Simulation summary

Calculations on a (001) film of Al (about 10 Å thick) with rSCAN yield a density of states within about 0.2 eV of the Fermi level of 0.447 states/eV per atom.